AlMg₂Rh₂(100) (space group P4/mbm), 9.4 Å thin film; HSE06; calculated band gap Eg: 0.0 eV